Calculated properties

[r2SCAN molecular dynamics] rearranged form of bare monoclinic HfO2(001), recoil ejection of Hf from the surface, kick 50° from the outward normal at a random open azimuth to the Hf atom, which has 5 Hf-O bonds to the surface and lies 0.92 Å below the highest atom, 1.06 nm² cell at 0 K, one trajectory after a recoil of 41.04 eV, the departing fragment being the kicked atoms with any ligands that hung on them, less any that have broken away (remark: may be off, as the trajectory didn't conserve energy well): rise of the departing fragment (at 12.3 fs) = 0.52 Å, rise of the departing fragment (at 25.65 fs) = 1.06 Å, rise of the departing fragment (at 38.64 fs) = 1.53 Å, rise of the departing fragment (at 54.2 fs) = 2.03 Å, rise of the departing fragment (at 71 fs) = 2.51 Å, rise of the departing fragment (at 90.57 fs) = 3.01 Å
[r2SCAN molecular dynamics] initially bare Al(110), then modified (added Cl: 13.3 per nm²), recoil ejection of AlCl from the surface, kick along the outward normal to the group fragment of 1 Al and 1 Cl as a whole with ligands that it shared with its neighbours, which has 6 Al-Al and 1 Cl-Al bonds to the surface and whose Al lies 5.69 Å below the highest atom, 0.90 nm² cell at 0 K, one trajectory after a recoil of 6.039 eV, the departing fragment being the kicked atoms with any ligands that hung on them, less any that have broken away (remark: may be off, as the trajectory didn't conserve energy well): rise of the departing fragment (at 202.88 fs) = 3.51 Å, rise of the departing fragment (at 245.74 fs) = 4.04 Å, rise of the departing fragment (at 311.96 fs) = 4.52 Å, rise of the departing fragment (at 397.67 fs) = 5.00 Å, rise of the departing fragment (at 471.69 fs) = 5.52 Å, rise of the departing fragment (at 534.02 fs) = 6.00 Å